DFT results

crystal, case, method, remark, charge state with minimum formation energy at the GaN VBM [e], lowest-energy charge state with the Fermi level at the GaN CBM [e]
Ga vacancy near the interface between HfO2 and GaN(0001), "0.9 Å into GaN from interface 1, Ga-polarity (0001) face of GaN touching HfO2, 3 bonds to N and 1 to O", r²SCAN, one site in one model; shallow levels aren't counted; the defect moves or rebonds away from this site; includes a wider rearrangement of the stack, 4, -3